gaseous SiMe3F (name: fluorotrimethylsilane) was studied in binary-encounter-Bethe (BEB) theory on Hartree-Fock orbitals with an ωB97M-V threshold (remark: this method missed its lab check), where its total electron-impact ionization cross section at the peak equals 12.4 Å².